First-principles data

crystal  case  method  remark  E_ads of the molecule (negative = bound) [eV]
amorphous HfO2 surface bearing 6.7 OH groups per nm²  methoxo(methyl)bis(methylcyclopentadienyl)hafnium adsorbed on a full inhibitor layer of ethanol (bound by EtOH + OH* → C2H5O* + H2O; 5.9 per nm²), less one molecule per cell,, 1.19 nm² cell  r2SCAN+rVV10  not checked against measurements; one patch of a glass that a learned potential made  -0.96